Calculated properties

- silanol-terminated SiO2 (α-cristobalite, (101) face) with 4.9 single ≡Si–OH sites per nm², O atom (in C6H20HfLaN3O2; bonded to Hf and La) of the adsorbed product of the step La-O-H* + Hf(NMe2)4 → La-O-Hf(NMe2)3* + HNMe2 (earlier: LaCp3 binds at O-H and loses Cp as CpH, then H2O replaces the grafted group's Cp with OH, releasing CpH (twice)), adsorbed at a surface density of 0.61 × 10¹⁴ per cm²: r²SCAN ΔSCF on r²SCAN+rVV10 geometries (remark: its lab check passed, but had no case like this; the product may have lower forms) EB(O 1s) (adsorbate-free surface E_vac = 0, calibrated to one experimental line) 534.85 eV, O 1s CLS relative to the substrate component -3.12 eV, initial-state contribution to the O 1s core-level shift relative to the substrate peak -1.68 eV, ΔBE_final(O 1s) vs. substrate peak -1.44 eV